Simulation summary

Pca2_1 HfO2:(La,Gd) with 6.25% La and 6.25% Gd on the cation sublattice and 3.12% charge-compensating V_O on the O sublattice, stress-free, one Hf28La2Gd2O62 SQS, monodomain, 1 = long axis, 3 = polarization direction with fluorite as the nonpolar reference by PBEsol (remark: not checked against measurements) -> elastic constant C44 62 GPa, elastic constant C55 63 GPa, elastic constant C66 84 GPa
polar Pca2₁ HfO2 with cation-site fractions of 6.25% Al and 6.25% Nb, stress-free, one Hf28Al2Nb2O64 SQS, monodomain, 1 = long axis, 3 = polarization direction with fluorite as the nonpolar reference by r2SCAN (remark: not checked against measurements) -> elastic constant C44 90 GPa, elastic constant C55 73 GPa, elastic constant C66 118 GPa
Hf0.5Zr0.5O2 (polar orthorhombic Pca2₁) doped with Sc on 12.5% of the cation sublattice and charge-balanced by vacancies on 3.12% of O sites, biaxially strained (-2%) (111) film, one Hf14Zr14Sc4O62 special quasi-random supercell, monodomain state, direction 1 the long axis and direction 3 the polar axis, with P measured from fluorite by r2SCAN (remark: not checked against measurements; the polar phase is strongly distorted) -> elastic constant C44 62 GPa, elastic constant C55 59 GPa, elastic constant C66 86 GPa
HfO2 (polar orthorhombic Pca2₁) doped with Cd on 3.12% of the cation sublattice and charge-balanced by vacancies on 1.56% of O sites, stress-free, one Hf31CdO63 SQS, monodomain, 1 = long axis, 3 = polarization direction with fluorite as the nonpolar reference by r2SCAN (remark: not checked against measurements) -> elastic constant C44 90 GPa, elastic constant C55 85 GPa, elastic constant C66 124 GPa
Pca2_1 ZrO2:(La,Al) with 3.12% La and 3.12% Al on the cation sublattice and 1.56% charge-compensating V_O on the O sublattice, stress-free, one Zr30LaAlO63 SQS, monodomain, 1 = long axis, 3 = polarization direction with fluorite as the nonpolar reference by LDA (remark: not checked against measurements) -> elastic constant C44 83 GPa, elastic constant C55 85 GPa, elastic constant C66 117 GPa
polar orthorhombic (Pca21) ZrO2 with Lu on 3.12% of the cation sites and Ta on 3.12% of the cation sites, stress-free, one quasi-random Zr30LuTaO64 cell, single domain, axis 1 the long one and 3 along the polarization as counted from fluorite by PBEsol (remark: not checked against measurements) -> elastic constant C44 81 GPa, elastic constant C55 84 GPa, elastic constant C66 120 GPa
ZrO2 (polar orthorhombic Pca2₁) doped with Sr on 6.25% of the cation sublattice and charge-balanced by vacancies on 3.12% of O sites, stress-free, one Zr30Sr2O62 SQS, monodomain, 1 = long axis, 3 = polarization direction with fluorite as the nonpolar reference by LDA (remark: not checked against measurements) -> elastic constant C44 81 GPa, elastic constant C55 76 GPa, elastic constant C66 102 GPa
polar orthorhombic (Pca21) HfO2 with Ba on 3.12% of the cation sites and compensating vacancies on 1.56% of the O sites, (111) film at 0% biaxial strain, one quasi-random Hf31BaO63 cell, single domain, axis 1 the long one and 3 along the polarization as counted from fluorite by PBEsol (remark: not checked against measurements) -> elastic constant C44 88 GPa, elastic constant C55 85 GPa, elastic constant C66 119 GPa
ZrO2 (polar orthorhombic Pca2₁) doped with Lu on 6.25% of the cation sublattice and charge-balanced by vacancies on 1.56% of O sites, biaxially strained (+2%) (111) film, one Zr30Lu2O63 special quasi-random supercell, monodomain state, direction 1 the long axis and direction 3 the polar axis, with P measured from fluorite by r2SCAN (remark: not checked against measurements) -> elastic constant C44 71 GPa, elastic constant C55 44 GPa, elastic constant C66 85 GPa
Pca2_1 HfO2:(Al,Ti) with 6.25% Al and 3.12% Ti on the cation sublattice and 1.56% charge-compensating V_O on the O sublattice, stress-free, one Hf29Al2TiO63 SQS, monodomain, 1 = long axis, 3 = polarization direction with fluorite as the nonpolar reference by LDA (remark: not checked against measurements) -> elastic constant C44 76 GPa, elastic constant C55 73 GPa, elastic constant C66 111 GPa
HfO2 (polar orthorhombic Pca2₁) doped with In on 6.25% of the cation sublattice and charge-balanced by vacancies on 1.56% of O sites, biaxially strained (-2%) (001) film, one Hf30In2O63 special quasi-random supercell, monodomain state, direction 1 the long axis and direction 3 the polar axis, with P measured from fluorite by r2SCAN+rVV10 (remark: not checked against measurements) -> elastic constant C44 95 GPa, elastic constant C55 100 GPa, elastic constant C66 142 GPa
polar orthorhombic (Pca21) HfO2 with Sn on 6.25% of the cation sites, stress-free, one quasi-random Hf30Sn2O64 cell, single domain, axis 1 the long one and 3 along the polarization as counted from fluorite by r2SCAN (remark: not checked against measurements) -> elastic constant C44 96 GPa, elastic constant C55 85 GPa, elastic constant C66 132 GPa
ZrO2 (polar orthorhombic Pca2₁) doped with Fe on 12.5% of the cation sublattice and charge-balanced by vacancies on 3.12% of O sites, stress-free, one Zr28Fe4O62 SQS, monodomain, 1 = long axis, 3 = polarization direction with fluorite as the nonpolar reference by r2SCAN+rVV10 (remark: not checked against measurements) -> elastic constant C44 67 GPa, elastic constant C55 56 GPa, elastic constant C66 81 GPa
Y-doped ferroelectric orthorhombic HfO2 (Pca2_1) with 12.5% of the cations substituted, the dopants clustered on neighboring sites and charge-compensating vacancies on 3.12% of the O sites, zero stress, Hf28Y4O62 supercell, single domain, axis 1 ∥ long axis, axis 3 ∥ P (fluorite reference) by HSE06 (remark: not checked against measurements) -> elastic constant C44 77 GPa, elastic constant C55 59 GPa, elastic constant C66 99 GPa
polar Pca2₁ Hf0.5Zr0.5O2 with cation-site fractions of 6.25% Y and 6.25% Ta, biaxially strained (0%) (001) film, one Hf14Zr14Y2Ta2O64 special quasi-random supercell, monodomain state, direction 1 the long axis and direction 3 the polar axis, with P measured from fluorite by PBEsol (remark: not checked against measurements) -> elastic constant C44 84 GPa, elastic constant C55 85 GPa, elastic constant C66 123 GPa
polar orthorhombic (Pca21) ZrO2 with Al on 18.8% of the cation sites and compensating vacancies on 4.69% of the O sites, stress-free, one quasi-random Zr26Al6O61 cell, single domain, axis 1 the long one and 3 along the polarization as counted from fluorite by r2SCAN+rVV10 (remark: not checked against measurements; the polar phase is strongly distorted) -> elastic constant C44 54 GPa, elastic constant C55 55 GPa, elastic constant C66 82 GPa